Calculated properties

ZnSiPSb [Cc], -1.5% biaxial strain in the (001) plane / DFT-PBEsol (remark: without LO-TO splitting) / highest zone-center phonon frequency 465 cm-1
TiAu4 [I4/mmm] / PET-OMAD-S (machine-learned potential) (remark: without LO-TO splitting) / highest zone-center phonon frequency 213 cm-1
TiV2Ru [F-43m], at 9 GPa / AM05 (remark: without LO-TO splitting) / highest zone-center phonon frequency 310 cm-1
In3GaSeS3 [Pm], biaxial ε∥ = -3%, (001) plane / DFT-PBEsol (remark: doubtful: it relaxed to a cell whose proportions differ from the given one's by over 8%; without LO-TO splitting) / highest zone-center phonon frequency 323 cm-1
MgB2SiO6 [R-3] / MACE-MPA-0 (machine-learned potential) (remark: without LO-TO splitting) / highest zone-center phonon frequency 1214 cm-1
La2AgSi [Fm-3m] / optB88-vdW (remark: without LO-TO splitting) / highest zone-center phonon frequency 184 cm-1
CuBC4N4 (copper(I) tetracyanoborate) [P-43m], biaxial ε∥ = -1.2%, (111) plane / DFT (r2SCAN) (remark: without LO-TO splitting) / highest zone-center phonon frequency 2320 cm-1
BaPbZnO2Br2 [Cm] / DFT (r2SCAN) (remark: without LO-TO splitting) / highest zone-center phonon frequency 632 cm-1
HfPdZn2 [F-43m] / MACE-MPA-0 (machine-learned potential) (remark: without LO-TO splitting) / highest zone-center phonon frequency 168 cm-1
C15 TiCr2, biaxial ε∥ = -3%, (001) plane / DFT-PBEsol (remark: without LO-TO splitting) / highest zone-center phonon frequency 447 cm-1
Ba2RuSnO6 [P4/mmm] / DFT-PBEsol (remark: without LO-TO splitting) / highest zone-center phonon frequency 723 cm-1
Sr2Bi2O7 [Imma], uniaxially strained by -2.4% along [001] / DFT (r2SCAN) (remark: without LO-TO splitting) / highest zone-center phonon frequency 682 cm-1
MgPt2In [I4/mmm], (001) biaxial strain, ε∥ = +3%, ε⊥ = 0 / DFT (r2SCAN) (remark: without LO-TO splitting) / highest zone-center phonon frequency 254 cm-1
CaCu2SiS4 [I-42m], uniaxially strained by +0.8% along [100] / SevenNet-l3i5 (machine-learned potential) (remark: without LO-TO splitting) / highest zone-center phonon frequency 487 cm-1
HfNb2Te6 [P-31m] / rVV10 (remark: without LO-TO splitting) / highest zone-center phonon frequency 218 cm-1
GaAl2As2Sb [I-4m2] / PET-MAD-S 1.6 (machine-learned potential) (remark: without LO-TO splitting) / highest zone-center phonon frequency 361 cm-1
Co2NiGe2 [R3m], uniaxially strained by -0.8% along [11-20] / SevenNet-l3i5 (machine-learned potential) (remark: without LO-TO splitting) / highest zone-center phonon frequency 267 cm-1
Cs2Li4BiSb [Pmm2] / DFT (r2SCAN) (remark: without LO-TO splitting) / highest zone-center phonon frequency 390 cm-1
AlSbSiS [P3m1] / PET-MAD-S 1.6+D3(BJ) (machine-learned potential) (remark: without LO-TO splitting) / highest zone-center phonon frequency 479 cm-1
In4B2As3Sb3 [P3m1], keeping the Ga4B2As3Sb3 lattice / DFT (r2SCAN) (remark: without LO-TO splitting) / highest zone-center phonon frequency 670 cm-1
TiWGe2Si2 [C2] / MACE-MPA-0 (machine-learned potential) (remark: without LO-TO splitting) / highest zone-center phonon frequency 356 cm-1
NiSe2 [P-3m1], +2.4% biaxial strain in the (0001) plane, other dimensions held / vdW-DF-cx (remark: without LO-TO splitting) / highest zone-center phonon frequency 237 cm-1
SO2Cl2 (sulphuryl chloride) [Fdd2], at 2 GPa / HSE06+D3 (remark: doubtful: it relaxed to a cell whose proportions differ from the given one's by over 8%; without LO-TO splitting) / highest zone-center phonon frequency 1423 cm-1
Hg4Se3Te [Cm] / DFT (r2SCAN) (remark: without LO-TO splitting) / highest zone-center phonon frequency 167 cm-1